Relaxed structures from a DFT study of the aqueous cleavage of the Si-C bond of Si(CH3)(OH)2-CH3 (a cluster model of a low-k organosilicate) by OH⁻; 3 further explicit waters

They can include metastable forms and fragments. Learned potentials proposed many of the starting structures.

The reactants' complex (2 C, 15 H, 6 O and 1 Si atoms, charge -1, singlet), relaxed in B3LYP-D4 in a continuum of water:
24
pbc="F F F"
C -1.8 -1.128 0.188
Si -0.215 -0.372 0.841
O 0.823 -0.115 -0.376
O -0.603 1.069 1.616
C 0.518 -1.44 2.187
O -1.525 2.952 -0.242
O 0.153 1.775 -2.031
O 3.284 0.597 0.216
O 1.164 -2.041 -2.145
H -2.277 -0.458 -0.548
H -2.526 -1.316 0.997
H -1.598 -2.088 -0.317
H 0.28 -2.391 -2.325
H -0.975 1.766 1.028
H 1.434 -0.984 2.6
H -0.193 -1.588 3.016
H 0.786 -2.433 1.789
H -2.443 2.768 -0.49
H -0.286 1.355 -2.785
H 0.419 1.01 -1.414
H 3.214 1.47 0.628
H 2.331 0.336 0.006
H 1.015 -1.317 -1.459
H -0.978 2.572 -0.98

The products' complex (2 C, 15 H, 6 O and 1 Si atoms, charge -1, singlet), relaxed in B3LYP-D4 in a continuum of water:
24
pbc="F F F"
C 1.11 3.172 0.885
Si 0.572 1.414 0.605
O -0.519 1.071 1.819
O -0.017 1.094 -0.846
C 0.444 -2.751 -0.138
O -2.115 -0.326 -1.323
O -2.512 -0.793 1.305
O 1.97 0.526 0.91
O 1.454 -0.193 -2.605
H 1.5 3.316 1.907
H 1.904 3.459 0.177
H 0.264 3.865 0.746
H -1.22 0.4 1.646
H -1.279 0.233 -1.143
H 0.368 -3.783 0.237
H 1.5 -2.506 -0.324
H -0.124 -2.655 -1.075
H -1.791 -1.13 -1.756
H 0.033 -2.056 0.608
H -3.381 -0.446 1.557
H 1.926 -0.418 0.696
H -2.465 -0.684 0.317
H 0.909 0.301 -1.915
H 1.469 -1.108 -2.29

An intermediate (2 C, 15 H, 6 O and 1 Si atoms, charge -1, singlet), relaxed in B3LYP-D4 in a continuum of water:
24
pbc="F F F"
C -0.172 -0.295 -2.757
Si -0.012 -0.004 -0.899
O 1.585 0.34 -0.314
O -0.172 1.847 -0.987
C -1.599 -0.134 0.13
O 0.358 -1.756 -0.51
O 1.467 0.237 2.433
O 0.239 -2.284 2.106
O 0.066 2.7 1.62
H -0.809 -1.172 -2.961
H -0.584 0.568 -3.305
H 0.822 -0.516 -3.183
H 1.807 1.272 -0.452
H -1.033 2.118 -1.334
H -1.405 0.177 1.17
H -2.381 0.536 -0.262
H -2.001 -1.159 0.159
H 1.245 -2.013 -0.8
H 1.63 0.267 1.46
H 0.981 -0.611 2.53
H -0.701 -2.348 2.328
H 0.26 -2.113 1.116
H 0.458 1.911 2.042
H -0.048 2.431 0.671
